At the HSE06 level, a vacancy of O next to interstitial H in HfZrO4 (space group Pc) (on the O site with 2 Hf + 1 Zr neighbours at a mean 2.11 Å, net spin 1 μB at charge +2 and 0 μB at charge +1, in a metastable form at charge +1) (remark: one charge is never the lowest (negative U); the pair isn't bound at some charges; the host also self-traps holes; such energies were too low in their lab check) shows a vertical emission energy if radiative (hole capture at charge +1) of 3.13 eV and a vertical photoionization energy (hole release from charge +2) of 4.96 eV. According to DD-r2SCAN, a hafnium–oxygen divacancy (VHf–VO) in m-hafnium dioxide (on O bonded to 3 Hf at 2.08 Å on average, magnetization 1 μB per cell at charge -1 and 0 μB per cell at charge -2) (remark: one charge is never the lowest (negative U); such values missed their lab check) has a vertical emission energy if radiative (electron capture at charge -1) of 2.85 eV and a vertical photoionization energy (electron release from charge -2) of 6.03 eV. According to HSE06, a Li–F defect pair (Li(Ga)–F(i)) in gallium(III) nitride (GaN) (net magnetization 0 μB (q = +1), 1 μB (q = 0)) (remark: the same atoms are lower as another defect; the spin is unsure; may be a broken-symmetry spin state; such energies were too low in their lab check) has a vertical emission energy if radiative (electron capture at charge +1) of 2.05 eV and a vertical photoionization energy (hole release from charge +1) of 1.16 eV.